{"formula": "HfNbB3", "sg": "Cmcm", "xc": "DFT (PBEsol)", "density [g/cm³]": 9.78, "energy above competing phases [meV/atom]": 11, "states at Fermi level [per eV per atom]": 0.14}
{"formula": "tetragonal YSi₂", "xc": "r2SCAN+rVV10", "density [g/cm³]": 4.21, "energy above competing phases [meV/atom]": 74, "cohesive energy [eV/atom]": 5.25, "states at Fermi level [per eV per atom]": 0.41, "measured": "density = 4.39 g/cm³ (tetragonal, theoretical density)"}
{"formula": "Sc4Ge3", "sg": "I-43d", "xc": "DFT (r2SCAN)", "density [g/cm³]": 4.69, "energy above competing phases [meV/atom]": -3, "cohesive energy [eV/atom]": 4.89, "states at Fermi level [per eV per atom]": 0.11}
{"formula": "Tb3Si2S8I", "sg": "C2/c", "xc": "r2SCAN+rVV10", "density [g/cm³]": 4.88, "energy above competing phases [meV/atom]": -3, "measured": "density = 4.858 g/cm³ (single crystal, calculated from X-ray cell)"}
{"formula": "Fe7Ni5", "sg": "P4/mmm", "xc": "DFT (r2SCAN)", "density [g/cm³]": 8.39, "energy above competing phases [meV/atom]": 14, "cohesive energy [eV/atom]": 4.74, "states at Fermi level [per eV per atom]": 0.64}
{"formula": "CeZn5", "sg": "P6/mmm", "xc": "r2SCAN+rVV10", "density [g/cm³]": 7.57, "energy above competing phases [meV/atom]": -1, "cohesive energy [eV/atom]": 2.43, "states at Fermi level [per eV per atom]": 0.55}
{"formula": "α-MoO₃", "xc": "r2SCAN+rVV10", "density [g/cm³]": 4.83, "energy above competing phases [meV/atom]": 24, "cohesive energy [eV/atom]": 5.71, "measured": "density = 4.7 g/cm³ (rhombic), cohesive energy = 5.5367 eV per atom (rhombic, 0 K)"}
{"formula": "Li₂ZrBr₆", "sg": "P3̄1m", "xc": "r2SCAN+rVV10", "density [g/cm³]": 4.06, "energy above competing phases [meV/atom]": -23, "cohesive energy [eV/atom]": 3.69}
{"formula": "PbCuO₂", "sg": "Imma", "xc": "DFT (r2SCAN)", "density [g/cm³]": 8.86, "energy above competing phases [meV/atom]": 37, "cohesive energy [eV/atom]": 4.05}
{"formula": "K₃GdI₃Cl₃", "sg": "R3", "xc": "r2SCAN+rVV10", "density [g/cm³]": 3.28, "energy above competing phases [meV/atom]": 82, "cohesive energy [eV/atom]": 3.55}
{"formula": "W₁₅Mo₁₆Fe", "sg": "F4̄3m", "xc": "DFT (PBEsol)", "density [g/cm³]": 14.66, "energy above competing phases [meV/atom]": 35, "states at Fermi level [per eV per atom]": 0.49}
{"formula": "Hf₁₄ZrOsO₃₂", "sg": "P1", "xc": "DFT (r2SCAN)", "density [g/cm³]": 9.92, "energy above competing phases [meV/atom]": 38, "cohesive energy [eV/atom]": 7.63}
{"formula": "Sc₄Pd₃In", "sg": "R3̄m", "xc": "DFT (r2SCAN)", "density [g/cm³]": 6.72, "energy above competing phases [meV/atom]": 30, "cohesive energy [eV/atom]": 4.65, "states at Fermi level [per eV per atom]": 0.51}
{"formula": "Tm₃Cu₄Si₄", "sg": "Immm", "xc": "DFT (r2SCAN)", "density [g/cm³]": 8.20, "energy above competing phases [meV/atom]": -10, "states at Fermi level [per eV per atom]": 0.20}
{"formula": "LaSbO₄", "sg": "P2₁/c", "xc": "r2SCAN+rVV10", "density [g/cm³]": 6.18, "energy above competing phases [meV/atom]": -35, "cohesive energy [eV/atom]": 5.70}
{"formula": "LaGe", "sg": "Cmcm", "xc": "DFT (r2SCAN)", "density [g/cm³]": 6.52, "energy above competing phases [meV/atom]": -12, "cohesive energy [eV/atom]": 4.85, "states at Fermi level [per eV per atom]": 0.63}